Computed values

1. gaseous GeF3I⁻, doublet, anion of: trifluoroiodogermane: ωB97X-D3(BJ) Ge Hirshfeld charge 0.32 e, minimum Hirshfeld atomic charge q(F) -0.32 e, Hirshfeld charge of the most positive fluorine atom -0.30 e, I Hirshfeld charge -0.39 e, Ge Hirshfeld spin population 0.41, least positive Hirshfeld spin population of any fluorine atom 0.04
2. gas-phase dissociative ionization e⁻ + SnMe3(OPh) → SnMe3 + OPh⁺ + 2 e⁻: r²SCAN-D4//ωB97X-D3(BJ) (remark: not checked against measurements) 0 K thermochemical threshold energy 11.52 eV
3. reaction CO* → C* + O* on Si-terminated CoSi2(111) precovered with 3.6 CO per nm², slab cell with a surface area of 1.12 nm²: optB88-vdW//rev-vdW-DF2 (remark: the same calculation in rev-vdW-DF2 missed its lab check on clean surfaces' barriers) forward barrier Ea,fwd, referenced to the adsorbed reactant 2.05 eV, reverse barrier referenced to the products adsorbed separately 0.51 eV, transition-state energy referenced to the vapor-phase reactant 1.19 eV, transition-state destabilization relative to the clean surface, both energies referenced to the gas (positive = less stable) 0.56 eV
4. NH2/Si(110):H, with each top-layer Si bonded to a single H, not dissociated, surface concentration 0.80E14 cm-2: r²SCAN+rVV10 (remark: at best metastable, as a reacted form is lower in r2SCAN+rVV10; a bond of the surface opens) surface deformation energy 2.19 eV, deformation energy of the adsorbate 0.02 eV, adsorbate-surface interaction energy E_int at the adsorbed geometry -3.60 eV, ΔEc,nl on adsorption (nonlocal dispersion term) -0.12 eV, change in zero-point energy upon adsorption 0.20 eV, harmonic wavenumber of the highest-frequency adsorbate mode 3494 cm-1
5. HfSiO4 in the amorphous state, one Kr atom, at the migration bottleneck of one glass model, inside a ring with 2 Hf, 5 Si and 7 O members, centred 2.26 Å from the nearest atom before gas insertion, tightest contact 2.74 Å from guest Kr to host O: r²SCAN+rVV10 (remark: not checked against measurements; a learned potential made the glass) activation energy of permeability (peak of the lowest-barrier path across the glass, gas-phase reference) 1.84 eV, migration barrier from the lowest-energy site to the highest saddle point on the most favorable path through the glass 2.22 eV, zero-point energy correction to the permeation barrier 0.02 eV
6. β-N4Si3, interstitial Ag atom, total spin moment of 1 μB in the 0 charge state and 0 μB in the -1 charge state: DD-r²SCAN + one-dimensional multiphonon theory with HSE06 coupling (remark: depends on where the coupling is taken; such values missed their lab check badly, and real capture can be far faster) electron capture cross section by direct multiphonon emission at room temperature for the defect in charge state 0 6.9e-17 cm²
7. gas-phase dissociative electron attachment e⁻ + In(OMe) → In + OCH3⁻: ωB97M-V//ωB97X-D3(BJ) (remark: not checked against measurements) 0 K thermochemical threshold energy 1.89 eV
8. bare TiN(100), reaction [C4H9O3P]H* + Ru(EtCp)(dmpd) → [C4H9O3P]Ru(EtCp)* + Hdmpd (Ru(EtCp)(dmpd) = (2,4-dimethylpentadienyl)(ethylcyclopentadienyl)ruthenium) at a full inhibitor layer of butylphosphonic acid (bound by BuPO3H2 → PC4H10O3* + ½ H2; 5.6 per nm²), less one molecule per cell,, 1.78 nm² cell, gas at 10 Pa: transition-state theory on optB88-vdW//r²SCAN+rVV10 (remark: not checked against measurements; from a constrained structure, not a true saddle; the final products' energy is unknown; with estimated vibrations) log10(r_net / s⁻¹) per site at 150 °C, competing reactions neglected -43.3, log10(r_net / s⁻¹) per site at 250 °C, competing reactions neglected -35.3, log10(r_net / s⁻¹) per site at 350 °C, competing reactions neglected -29.9
9. monoclinic HfO2 (space group P21/c), interstitial H next to interstitial N, net spin 1 μB at charge +1 and 0 μB at charge 0, in a metastable form at charge +1: DD-r²SCAN + one-dimensional multiphonon theory with HSE06 coupling (remark: one charge is never the lowest (negative U); the host also self-traps holes; from an extrapolated curve; such values missed their lab check badly, and real capture can be far faster) hole trapping cross-section at room temperature, direct multiphonon mechanism, trap charge 0 before capture 1.5e-15 cm²
10. gas-phase reaction CoCp2 + Si(OH)(NH2)3 → Co(OSi(NH2)3)Cp + CpH, second reactant: a molecular model of a silanol on nitride; surface modeled: silicon nitride: ωB97X-D3(BJ) length of the reacting Co–C bond in the first reactant 2.08 Å, MBO(Co–C) for the reacting bond in the first reactant 2.18, net charge on the Co atom in reactant 1 by Hirshfeld partitioning 0.12 e, R_H–O (reacting bond in reactant 2) 0.96 Å, MBO(H–O) for the reacting bond in the second reactant 0.94
11. zinc blende Si0.5Ge0.5, Ga-H pair (Ga_Si–H_i), atomically ordered alloy, global-minimum geometry for each charge state q: HSE06 (remark: the pair may not be bound; not checked against measurements) lowest principal value of the elastic dipole tensor for q = -2, EF = E_VBM (positive = expansive) 2.0 eV, intermediate principal component of the defect elastic dipole in charge state -2, Fermi energy at the valence-band maximum, positive for a defect that expands the host 3.8 eV, largest principal elastic dipole component, q = -2, Fermi level referenced to and set at the VBM (positive sign for lattice dilation) 4.0 eV
12. diamond-cubic Ge, substitutional H dopant, q = -3, off-site relaxation to a geometry resembling H_i + neighboring vacancy, w/o free-carrier scattering: r²SCAN + T-matrix and Boltzmann transport (remark: this method missed its lab check on dopants that give free carriers; rough, as its electronic state depends on the k-points; rough, as an atom is too loosely held to be harmonic; sensitive to a small gap between the defect's levels) concentration of defects at which the phonon thermal conductivity at room temperature falls by 10% 2.8e+18 cm⁻³, concentration of defects at which the phonon thermal conductivity at room temperature falls by 50% 4.3e+19 cm⁻³
13. low-density a-InGaZnO4 (ρ = 4.75 g/cm³), O atom (bonded to 2 In and 1 Ga; 3.82 Å from the defect) at interstitial H (charge +1; as a hydroxyl; nearest metals In at 2.5 Å, In at 2.5 Å, Zn at 2.6 Å, In at 2.7 Å and In at 2.7 Å): r²SCAN (remark: such values missed their lab check; a learned potential made the glass) ¹⁷O QCC (C_Q) 4.59 MHz, asymmetry parameter of the nuclear quadrupole interaction 0.29
14. Nb in place of one Si atom 0.6 Å below the Si-terminated C54-TiSi2(111) surface, axes a < b < c: r²SCAN+rVV10 on rescaled rev-vdW-DF2 geometries (remark: the same calculation in rev-vdW-DF2 missed its lab check on pure metals; the clean surface is partly reconstructed) energy to replace one silicon atom with niobium using the elemental solids as reservoirs 1.92 eV, energy change on moving the impurity to this site from an equivalent site 4.4 Å below the surface 0.47 eV
15. layered hexagonal ZnO doped with 50 cat% Cd, held flat, zero stress, one Zn24Cd24O48 special quasirandom structure (SQS): r²SCAN+rVV10 (remark: not checked against measurements) cell parameter a 3.620 Å, c-axis lattice parameter 4.620 Å
16. thermal ALD of NiSi2 on Si-terminated NiSi2(111) from Ni(iPr-dad)2, then SiH2I2, doses: 10 Pa for 2 s then 100 Pa for 10 s, with 5 s purges, iPr-dad: 1,4-diisopropyl-1,4-diazabutadiene: a mean-field microkinetic model on r²SCAN+rVV10//rev-vdW-DF2 (worse than guessing on published processes) (remark: this model missed its lab check; growth from the precursor alone may be false; the model has no sink for the precursor's carbon, so any that stays limits growth; some by-products' volatility is assumed; no growth of NiSi2, with solid SiC favoured; that may be false, as this functional puts deposition too far uphill; not yet steady) net Ni atom uptake per ALD cycle at 300 °C 0.00 atoms/nm², net Si atom uptake per ALD cycle at 300 °C 0.00 atoms/nm²
17. Si–Si bond rupture in aqueous medium with OH⁻ as the etching species (silicon represented by the cluster Si(SiH3)2F–SiH3), extra explicit waters: 3, etchant: 1 M, mechanism: associative: ωB97M-V/SMD//B3LYP-D4 (remark: this method missed its lab check; no saddle was found, so a constrained structure stands in for it) ΔG‡ of TS2 (Si–Si scission, 25 °C) measured from the separated reactants 11.7 kJ mol⁻¹
18. amorphous SiO2 with 4.1 OH/nm², bis(ethylbenzene)molybdenum adsorbed on a full inhibitor layer of acetic acid (bound by AcOH + OH* → C2H3O2* + H2O; 3.4 per nm²), less one molecule per cell,, in-plane cell area 1.45 nm²: rev-vdW-DF2//r²SCAN+rVV10 (remark: not checked against measurements; a structure isn't fully relaxed; one patch of a glass that a learned potential made; the slab has a lower form) ΔE_ads for the molecularly adsorbed state (negative = stable) -0.57 eV
19. zinc blende AlN with Ge on 18.8% of the cation sites and compensating vacancies on 6.25% of the cation sites, stress-free, one quasi-random Al36Ge9N48 cell: LDA (remark: not checked against measurements) energy relative to the wurtzite phase 54.0 meV per formula unit
20. aqueous conversion of [Cd(C6H4N3)(H2O)5]⁺ (octahedral, singlet, ligand bound by 1 ring N) to [Cd(C6H4N3)(H2O)4]⁺ (trigonal bipyramidal, singlet, ligand bound by 1 ring N), balanced by liquid water; ligand, in any protonation state: benzotriazole: LC-ωPBE-D3(BJ)/SMD//B3LYP-D4 with no outer waters (remark: not checked against measurements) standard ΔG at 25 °C 3.2 kJ mol⁻¹
21. reaction Mo(N(CH3)2)2(NH3)* → Mo(HN(CH3)2)(N(CH3)2)(NH2)* on Mo/N-terminated β-Mo2N(001): optB88-vdW//rev-vdW-DF2 (remark: the same calculation in rev-vdW-DF2 missed its lab check; close to its periodic image, so may depend on the cell's size; further bonds break past the saddle) forward barrier Ea,fwd, referenced to the adsorbed reactant 1.30 eV
22. adsorbate-free Au(111) surface, ordered monolayer of the thiol C18H38S (R-SH → RS* + ½ H2, R = octadecyl), areal density 4.58 nm⁻², 1-molecule supercell: BEEF-vdW on rev-vdW-DF2 geometries (remark: this kind of calculation missed its lab check; without the metal adatoms that real thiolates bind; such changes were mostly too negative; without the herringbone reconstruction) ΔΦ -1.21 eV
23. formation of the MoCl4⁺/I⁻ ion pair in electron collisions with free MoCl4I molecules: r²SCAN-D4//ωB97X-D3(BJ) (remark: not checked against measurements) 0 K thermochemical threshold energy 6.45 eV
24. elementary step Al(C2H5)3F* + TiF3* → Al(C2H5)2F* + Ti(C2H5)F3* on Al-terminated Al3Ti(110): rev-vdW-DF2 (remark: this method puts whole depositions too far uphill) ΔrE for separately adsorbed species -0.82 eV